First-principles data

trigonal Cd₆Se₅Te (P3̄m1) was studied in HSE06 (remark: doubtful: it includes the strain energy of another functional's geometry), where its formation energy from the elements equals -0.55 eV atom⁻¹.

BaSrSn4O6 (Amm2) was studied in SevenNet-l3i5 (machine-learned potential), where its formation energy from the elements equals -1.79 eV atom⁻¹.

Within LDA, monoclinic CdPbHg₆Se₈ (Pm) (remark: doubtful: it includes the strain energy of another functional's geometry) is found to have a formation energy from the elements of -0.22 eV atom⁻¹.

trigonal MgHg₅S₂Te₄ (P3m1) was studied in PET-MAD-S 1.6+D3(BJ) (machine-learned potential), where its formation energy from the elements equals -0.33 eV atom⁻¹.

Within LDA, trigonal GePb₈C₃ (P3m1) (remark: doubtful: it includes the strain energy of another functional's geometry) is found to have a formation energy from the elements of 0.89 eV atom⁻¹.

Within LDA, K2CaH4 (I4/mmm) is found to have a formation energy from the elements of -0.44 eV atom⁻¹.

Within PBEsol, rhombohedral Ba₂AuSe₂Br (R3̄m) is found to have a formation energy from the elements of -1.46 eV atom⁻¹.

monoclinic Ni₄Au₂Ag₃ (C2/m) was studied in PBEsol, where its formation energy from the elements equals 0.17 eV atom⁻¹.